Calculated properties

1. C14H18Cl2N2O2Ti in #9: r2SCAN+rVV10 distance to the next valence band 0.00 eV
2. C14H10N4S2 in P21/c: r2SCAN+rVV10 distance to the next valence band 0.00 eV
3. CuAl2Se3I in #8: r2SCAN+rVV10 distance to the next valence band 0.36 eV
4. InAl3(BO3)4 in R32: r²SCAN distance to the next valence band 0.00 eV
5. CsUTaS6 in #149: r2SCAN+rVV10 distance to the next valence band 0.35 eV
6. Sr3CaI8 in #166: r2SCAN+rVV10 distance to the next valence band 0.27 eV
7. Na2Ag2ThS4 in C2/m: r²SCAN distance to the next valence band 0.28 eV
8. K6OTe2 in P-3m1: r2SCAN+rVV10 distance to the next valence band 0.00 eV
9. Na8CeO6 in #148: r²SCAN distance to the next valence band 0.00 eV
10. Tl3PmDy2S6 in #12: r2SCAN+rVV10 distance to the next valence band 1.05 eV
11. AsOF in #14: r2SCAN+rVV10 distance to the next valence band 0.14 eV
12. C11H10F2O2 in #2: r2SCAN+rVV10 distance to the next valence band 0.07 eV
13. Na2Zn2O3 in #14: r²SCAN distance to the next valence band 0.09 eV
14. BaCN2 in P3121: r²SCAN distance to the next valence band 0.07 eV
15. RbPa(BO3)2 in #15: r²SCAN distance to the next valence band 0.00 eV
16. C18H36I20N4 in #2: r2SCAN+rVV10 distance to the next valence band 0.00 eV
17. BaCaGaF7 in #13: r²SCAN distance to the next valence band 0.00 eV
18. magnesium fluorosulfate in #147: r2SCAN+rVV10 distance to the next valence band 0.00 eV
19. KNaSn2F6 in R3: r²SCAN distance to the next valence band 0.31 eV
20. WMo2Se2S4 in #156: r2SCAN+rVV10 distance to the next valence band 0.28 eV
21. KCaAsO4 in #63: r²SCAN distance to the next valence band 0.00 eV
22. PrScTeO6 in P-31c: r²SCAN distance to the next valence band 0.04 eV
23. TlLu(CO3)2 in #15: r²SCAN distance to the next valence band 0.00 eV
24. CsSm2CuS4 in #63: r2SCAN+rVV10 distance to the next valence band 0.00 eV
25. HfZr2Pt4Sb4 in I-42m: r²SCAN distance to the next valence band 0.01 eV
26. K2TlZn2F7 in #139: r²SCAN distance to the next valence band 0.50 eV
27. Ag2TiGeO5 in #36: r²SCAN distance to the next valence band 0.00 eV
28. NaLiRhF5 in #15: r²SCAN distance to the next valence band 0.06 eV
29. VFeCoBe in F-43m: r²SCAN distance to the next valence band 0.00 eV
30. C13H14Cl2SiZr in #2: r2SCAN+rVV10 distance to the next valence band 0.00 eV
31. K2CdSiO4 in #29: r²SCAN distance to the next valence band 0.00 eV
32. Na3LiZnTeO6 in #5: r²SCAN distance to the next valence band 0.01 eV